Simulation summary

Zr3Ge3N8 (space group R3) by rev-vdW-DF2 (remark: doubtful: it includes the strain energy of another functional's geometry) => formation energy -0.70 eV/atom
ordered AgIn0.5Ga0.5O2 (space group P-6m2) by MACE-MPA-0 (machine-learned potential) => formation energy -1.24 eV/atom